{"compound": "MoSi2", "space_group": "I4/mmm", "system": "Pd on Mo's site", "method": "RPBE", "remark": "not checked against measurements", "formation energy relative to that of Pd's most stable site (extreme Mo-rich limit, where a native defect costs no energy) [eV]": 3.42, "formation energy relative to that of Pd's most stable site (extreme Si-rich limit, where a native defect costs no energy) [eV]": 0.00, "formation energy relative to that of Pd's most stable site (chemical potentials midway between their two extremes) [eV]": 0.00}
{"compound": "cubic NiAl", "space_group": "Pm-3m", "system": "palladium incorporated on the aluminum sublattice", "method": "r²SCAN", "remark": "not checked against measurements", "formation energy relative to that of Pd's most stable site (extreme Ni-rich limit, where a native defect costs no energy) [eV]": 0.00, "formation energy relative to that of Pd's most stable site (extreme Al-rich limit, where a native defect costs no energy) [eV]": 1.97, "formation energy relative to that of Pd's most stable site (chemical potentials midway between their two extremes) [eV]": 0.94}
{"compound": "cubic CoSi", "space_group": "P2_13", "system": "palladium incorporated on the silicon sublattice", "method": "PBEsol", "remark": "not checked against measurements; it's magnetic in only some functionals", "formation energy relative to that of Pd's most stable site (extreme Co-rich limit, where a native defect costs no energy) [eV]": 0.00, "formation energy relative to that of Pd's most stable site (extreme Si-rich limit, where a native defect costs no energy) [eV]": 3.48, "formation energy relative to that of Pd's most stable site (chemical potentials midway between their two extremes) [eV]": 1.44}
{"compound": "cubic RuAl", "space_group": "Pm-3m", "system": "palladium incorporated on the aluminum sublattice", "method": "RPBE", "remark": "not checked against measurements", "formation energy relative to that of Pd's most stable site (extreme Ru-rich limit, where a native defect costs no energy) [eV]": 1.05, "formation energy relative to that of Pd's most stable site (extreme Al-rich limit, where a native defect costs no energy) [eV]": 3.14, "formation energy relative to that of Pd's most stable site (chemical potentials midway between their two extremes) [eV]": 2.09}